Calculated properties

Q: What does DFT-PBE give for ordered W$_{0.75}$Mo$_{0.25}$S$_{2}$ (Imm2) (remark: doubtful)?
A: The conduction-band effective mass is 0.56 mₑ.